First-principles data

Within ωB97X-D3(BJ), the gas-phase ligand exchange SiF4 + Al(CH3)3 → SiF3CH3 + Al(CH3)2F is found to have a Si-C distance (new bond, first product) of 1.83 Å, a Mayer bond order between the newly bonded Si and C atoms in the first product of 1.18, a Si Hirshfeld charge (first product) of 0.59 e, a length of the newly formed Al–F bond in the second product of 1.67 Å, a second-product Mayer bond order for the newly created Al–F bond of 1.06 and a Hirshfeld (stockholder) charge on the second product's Al atom of 0.65 e.

Within DD-r2SCAN, interstitial B in monoclinic HfO2 [P21/c] (in its lowest form at each charge) (remark: not checked against measurements) is found to have a min eig(Pij), elastic dipole tensor, q = +3, EF − E_VBM = 0 (positive for expansion) of -4.7 eV, an elastic dipole tensor, middle principal component, q = +3, EF at VBM, positive if the defect expands the lattice of 14.2 eV and a P_max(q = +3, EF = E_VBM), largest eigenvalue of the elastic dipole tensor (positive = expansion) of 18.0 eV.

Within HSE06 on r2SCAN geometries, a Zn atom (bonded to 5 O; 3.39 Å from the defect) at an O vacancy (charge +2; the missing O was bonded to 2 Ga and 1 Zn; nearest metals Ga at 2.3 Å, Zn at 2.6 Å, Ga at 3.0 Å, Ga at 3.4 Å and Zn at 3.4 Å) in amorphous InGaZnO4 (remark: such values missed their lab check; a learned potential made the glass) is found to have a QCC C_Q for Zn-67 of -17.6 MHz.

Within HSE06 hybrid DFT, a vacancy of Ge in zinc-blende SiGe [F-43m] (an ordered alloy, charge -3, spin 1/2, about C2v symmetry, nucleus: Si with 4 Ge at 2.40 to 2.43 Å, 4.32 Å from the atom with the most spin, mean of 4 alike) (remark: a lower, rearranged state exists; the state is in doubt) is found to have a spin density integrated over the atom's Voronoi cell of 0.017 electrons, a site-projected net spin of s character (PAW sphere) of 0.002 electrons and a PAW-sphere p spin population of the atom of 0.006 electrons.

Within B2GP-PLYP-D3(BJ)//ωB97X-D3(BJ), gaseous ReO(NMe2)⁺ (quartet, cation of: (dimethylamido)oxorhenium) (remark: the doublet is spin-contaminated, so the true gap may differ much) is found to have an E_elec(S = 1/2) − E_elec(S = 3/2) of 0.36 eV.

EtCpH adsorbed on Ni/Si-terminated NiSi(111) (EtCpH: 1-ethylcyclopentadiene) was studied in r2SCAN+rVV10//rev-vdW-DF2 (remark: the same calculation in rev-vdW-DF2 missed its lab check on binding energies), where its ΔG_ads (harmonic approximation, 200 °C, 10 Pa) equals -0.83 eV, its ΔG_ads (harmonic approximation, 300 °C, 10 Pa) equals -0.52 eV and its ΔG_ads (harmonic approximation, 400 °C, 10 Pa) equals -0.21 eV.

Within HSE06 + transition-state theory with r2SCAN prefactors, missing oxygen atom in amorphous In-Ga-Zn oxide with In, Ga and Zn in the atomic ratio 1:1:2 (mean of the samples) (remark: a learned potential made the glass; not checked against measurements) is found to have a defect diffusivity at 100 °C in charge state +2, as log10(D in cm²/s) of -18.2, a defect diffusivity at 200 °C in charge state +2, as log10(D in cm²/s) of -14.7, a defect diffusivity at 300 °C in charge state +2, as log10(D in cm²/s) of -12.4 and a defect diffusivity at 400 °C in charge state +2, as log10(D in cm²/s) of -10.8.

the Ga + I system (two neutral atoms in free space) (zero of energy at infinitely separated atoms, lowest electronic state obtained) was studied in scalar-relativistic LDA (remark: not checked against measurements), where its pair interaction energy at an interatomic distance of 0.3 Å equals 9816.9 eV, its pair interaction energy at an interatomic distance of 0.35 Å equals 6617.6 eV, its pair interaction energy at an interatomic distance of 0.4 Å equals 4664.7 eV, its pair interaction energy at an interatomic distance of 0.45 Å equals 3286.3 eV, its pair interaction energy at an interatomic distance of 0.5 Å equals 2356.1 eV and its pair interaction energy at an interatomic distance of 0.6 Å equals 1309.5 eV.

The band of the O-H stretch of OH bonded to Si (one mode per cell) at the reacting site after the step O-SiH2I* + H2O → O-SiH2(OH)* + HI (earlier: SiH2I2 binds at O-H and loses I as HI) on α-cristobalite SiO2(101) surface with 4.9 single silanol groups per nm² (supercell cross-section 1.6 nm²) was studied in DFT (PBEsol) (remark: such values missed their lab check in r2SCAN+rVV10; the product may have lower forms), where its ν̃_harm equals 3643 1/cm.

Within r2SCAN+rVV10//rev-vdW-DF2, CH3C(CH)CH2(a) → CH2C(CH)CH2(a) + H(a) on IrAl(110)-Al/Ir (remark: the same calculation in rev-vdW-DF2 missed its lab check) is found to have an activation energy (Ea) relative to the adsorbed reactant state of 0.88 eV.

the gas-phase dissociative electron attachment e⁻ + TeH(OEt) → TeH + OEt⁻ was studied in CCSD(T)//ωB97X-D3(BJ) (remark: not checked against measurements), where its thermochemical threshold Eth(0 K) equals 0.44 eV.

A Zn atom (bonded to 3 O; to 4 O without the defect; 1.78 Å from the defect) at an O vacancy (charge 0; the missing O was bonded to 1 In, 2 Ga and 1 Zn; nearest metals Ga at 1.6 Å, Ga at 1.7 Å, Zn at 1.8 Å, In at 2.8 Å and Ga at 3.2 Å) in amorphous In-Ga-Zn-O (In:Ga:Zn = 1:3:6) was studied in HSE06 on r2SCAN geometries (remark: such values missed their lab check; a learned potential made the glass), where its QCC C_Q for Zn-67 equals 23.2 MHz.

Within a collision-limit estimate on PBE0-D3(BJ) with Lindemann falloff, the gas-phase reaction SiF2I2 → SiF2I + I (remark: not checked against measurements) is found to have a log10 of the upper limit to the rate constant in s⁻¹ at 300 °C in 100 Pa of N2 of -12.0.

interstitial O2 in amorphous In-Zn-O (In:Zn = 2:1) (charge -2, as a peroxide ion, with O bonded to Zn at 2.10 Å, In at 2.25 Å, and O bonded to In at 2.26 Å, In at 2.30 Å) was studied in r2SCAN meta-GGA (remark: a learned potential made the glass; in a larger cell the conduction band may take its electrons), where its O–O bond distance equals 1.498 Å, its highest harmonic vibrational frequency of the defect atoms (host fixed) equals 806 1/cm and its average partial charge of that oxygen from Bader analysis equals -0.69 e.

Within r2SCAN meta-GGA, an N-Si2 dangling bond near the polar GaN/Si3N4 interfaces (4.8 Å into the amorphous Si3N4 from interface 2, the N face, (000-1), of GaN against Si3N4, total charge 0, reaction: N• + H2 → N-H + H) (remark: one path at one site in one model; not checked against measurements) is found to have a forward energy barrier of 0.06 eV, a reverse reaction barrier of 0.46 eV and a reaction energy ΔEr (EFS − EIS) of -0.40 eV.

Within B3LYP-D4/C-PCM, the first transition state in the aqueous cleavage of the Si-Ge bond of Si(OSiH3)3-GeH3 (a cluster model of SiGe under its native oxide) by water (3 further explicit waters, in pure water, associative path; at this point: Si-O forms) is found to have a Si(central)–Ge(leaving) bond length of 2.384 Å, a modulus of the imaginary frequency ωi of 66 1/cm, a length of the forming Si–O bond of 2.238 Å and a ∠(incoming group···central atom–leaving group) of 86 degrees.

An O atom (bonded to 3 In and 1 Zn; 3.62 Å from the defect) at interstitial H (charge +1; as a hydroxyl; nearest metals Zn at 2.4 Å, In at 2.7 Å, In at 2.9 Å, In at 2.9 Å and In at 2.9 Å) in amorphous In-Ga-Zn-O (In:Ga:Zn = 5:1:3) was studied in HSE06 on r2SCAN geometries (remark: such values missed their lab check; a learned potential made the glass; includes a lasting rearrangement of the glass), where its ¹⁷O quadrupole coupling constant (C_Q) equals 3.02 MHz.

Within transition-state theory on HSE06-D3(BJ)//r2SCAN+rVV10, the reaction AsH3(g) + Cl* → AsH2* + HCl(g) (exchange with a surface group; the molecule's H atom bonds to the surface group's Cl atom, and the rest of the molecule stays on the surface) at a surface In atom on otherwise clean InP(001) with the (2×4) mixed-dimer reconstruction (neighbouring P atom carrying H, lateral cell area 2.77 nm²) (remark: not checked against measurements; the barrier may be largely the molecule's release from another site; the products lie above the transition state) is found to have a log10 of the reaction rate per free site in s⁻¹ from the gas at 1 Torr and 400 °C of 0.6, a log10 of the reaction rate per free site in s⁻¹ from the gas at 1 Torr and 550 °C of 0.9, a log10 of the reaction rate per free site in s⁻¹ from the gas at 1 Torr and 700 °C of 1.2, a log k (base 10, s⁻¹) referenced to the adsorbed state, T = 400 °C of 5.8, a log k (base 10, s⁻¹) referenced to the adsorbed state, T = 550 °C of 6.8 and a log k (base 10, s⁻¹) referenced to the adsorbed state, T = 700 °C of 7.5.

Interstitial N diffusion in Al2Au [Fm-3m, No. 225] (p(N2) = 1 bar, dilute-solution approximation, compound formation neglected) was studied in PBEsol + harmonic transition-state theory on rescaled r2SCAN geometries and vibrations (remark: not checked against measurements), where its log₁₀ of the permeability Φ (atoms m⁻¹ s⁻¹) at 100 °C equals -3.9, its log₁₀ of the permeability Φ (atoms m⁻¹ s⁻¹) at 400 °C equals 6.0 and its log₁₀ of the permeability Φ (atoms m⁻¹ s⁻¹) at 800 °C equals 10.7.

Within HSE06 ΔSCF on r2SCAN+rVV10 geometries, a C atom (bonded to 2 H, and to 2 Si of the surface) of intact adsorbed CH2 on Si(100)-(2×1), with one H on each dimer atom (coverage 0.85 per nm²) (remark: at best metastable, as a reacted form is lower; a bond of the surface opens) is found to have a C 1s core ionization energy (relative to the vacuum level of the surface with no adsorbate, calibrated using one experimental peak) of 287.50 eV.

Within PBE0-D3(BJ)//ωB97X-D3(BJ), the reaction TaCl4(NC4H8)(g) + e⁻ → TaCl4⁺(g) + NC4H8(g) + 2e⁻ (ligand: pyrrolidino) (remark: not checked against measurements) is found to have a thermochemical threshold Eth(0 K) of 10.38 eV.

Within r2SCAN+rVV10//rev-vdW-DF2, the dissociation of SiHN(C(CH3)(NCH3))(CH3)* into SiN(C(CH3)(NCH3))(CH3)* and H* on Co(0001) (remark: the same calculation in rev-vdW-DF2 missed its lab check) is found to have an activation energy (Ea) relative to the adsorbed reactant state of 0.49 eV.

Within r2SCAN+rVV10, the ligand transfer O* + SF4 → O-SF3* + F*, which hands F to a top Ti atom (originally bonded to 5 O) on bare anatase TiO2(101) (1.55 nm² cell) (remark: not checked against measurements) is found to have a reaction energy from the separated reactants to the product of -1.08 eV and a ΔE_rxn (separated reactants → product, most favourable site found) of -1.18 eV.

Within a mean-field microkinetic model on optB88-vdW//rev-vdW-DF2 (worse than guessing on published processes), thermal ALD of RuAl on Al-terminated RuAl(100) from [RuCl2(CO)3]2, then Al(CH3CH(CH2)CH3)3 (doses: 10 Pa for 2 s then 100 Pa for 10 s, with 5 s purges) (remark: this model missed its lab check; growth from the precursor alone may be false; the model has no sink for the precursor's carbon, so any that stays limits growth; no growth of RuAl, with solid Al2O3 favoured; that may be false, as this functional puts deposition too far uphill; the co-reactant alone keeps depositing its own metal) is found to have a net growth per cycle (GPC) of Al at 300 °C of 0.00 atoms/nm² and a net growth per cycle (GPC) of Ru at 300 °C of 0.00 atoms/nm².

Within ωB97M-V//ωB97X-D3(BJ), the gas-phase dissociation Zn(OMe)⁻ → Zn + OCH3⁻ (remark: not checked against measurements) is found to have a 0 K dissociation energy of 1.30 eV.

the reaction CH3NCH* → CH3NC* + H* on Rh(111) was studied in harmonic transition-state theory on r2SCAN+rVV10//rev-vdW-DF2 (remark: the same calculation in rev-vdW-DF2 missed its lab check on barriers; the slab's lower magnetic state isn't used), where its 200 °C forward rate constant, log10(k/s⁻¹) equals 6.9, its 300 °C forward rate constant, log10(k/s⁻¹) equals 8.1, its 400 °C forward rate constant, log10(k/s⁻¹) equals 8.9 and its 300 °C reverse rate constant per site at unit coverages, log10(k/s⁻¹) equals 5.5.

Within rev-vdW-DF2, an 8-layer stack of H-MoTe2 in AbA BcB CaC AbA BcB CaC AbA BcB stacking (bottom-up stacking notation, uppercase anions) (remark: not checked against measurements) is found to have an average electrostatic potential at the atoms of layer 2 relative to those of layer 1 (layers numbered from the bottom) of -47.6 mV, an average electrostatic potential at the atoms of layer 3 relative to those of layer 2 (layers numbered from the bottom) of -58.3 mV, an average electrostatic potential at the atoms of layer 4 relative to those of layer 3 (layers numbered from the bottom) of -58.1 mV, an average electrostatic potential at the atoms of layer 5 relative to those of layer 4 (layers numbered from the bottom) of -58.0 mV, an average electrostatic potential at the atoms of layer 6 relative to those of layer 5 (layers numbered from the bottom) of -57.9 mV and an average electrostatic potential at the atoms of layer 7 relative to those of layer 6 (layers numbered from the bottom) of -58.1 mV.

A Co-for-Ta substitution (CoTa) in CTa2 [P-3m1, No. 164] was studied in PBEsol on r2SCAN geometries (remark: not checked against measurements), where its heat of solution of cobalt (references: bulk Co and bulk Ta) equals 2.52 eV.

Within detailed balance with unit sticking on r2SCAN+rVV10//rev-vdW-DF2, Ru(CO)4 adsorbed on Ru(0001) (remark: the same calculation in rev-vdW-DF2 missed its lab check on binding energies; some starts fell apart, so it may be short-lived) is found to have a log₁₀ of the desorption rate coefficient in s⁻¹ at 200 °C of -32.2, a log₁₀ of the desorption rate coefficient in s⁻¹ at 300 °C of -23.2 and a log₁₀ of the desorption rate coefficient in s⁻¹ at 400 °C of -16.9.

gaseous WCl2(OH)⁺ (cation of: dichloro(hydroxo)tungsten) was studied in ωB97M-V//ωB97X-D3(BJ) (remark: a ground state's spin is unsure), where its spin multiplicity of the ground state equals 3.

Within r2SCAN ΔSCF, a Zr-for-Ti substitution (ZrTi) in tetragonal O3SrTi [I4/mcm, No. 140] (charge 0, atom: Sr with 12 O at 2.63 to 2.92 Å, 3.4 Å from the defect) (remark: such values missed their lab check, which had only other elements) is found to have a Sr 3d core-level shift relative to the perfect crystal of 0.06 eV, an initial-state contribution to the Sr 3d core-level shift relative to the perfect crystal of 0.07 eV and a core-hole screening component of the strontium 3d XPS chemical shift vs. the defect-free crystal of -0.01 eV.

Within ωB97M-V/SMD//B3LYP-D4, the aqueous cleavage of the Ga-O bond of Ga(OH)2(H2O)-OZn(OH)(H2O)2 (a cluster model of an oxide of In, Ga, Zn or Sn, such as IGZO or ITO) by acid hydrolysis with H3O⁺ (with 3 extra water molecules treated explicitly, 1 mol L⁻¹ etchant, via hydrolysis) (remark: this method missed its lab check; the change with temperature is unreliable; the metal has fewer neighbors than in many solids, so may react far more easily than its film; the metal may hold too few waters; ωB97M-V's barriers on metals are below measured ones; forms with a further bridge, which can be much lower, were left out) is found to have an activation free energy at 80 °C (largest rise from the reactants or any earlier minimum) of 71.0 kJ/mol, a log10(k_Eyring/s⁻¹) per bond at 80 °C with 1 mol/L etchant of 2.4, an activation free energy at 160 °C (largest rise from the reactants or any earlier minimum) of 73.1 kJ/mol and a log10(k_Eyring/s⁻¹) per bond at 160 °C with 1 mol/L etchant of 4.1.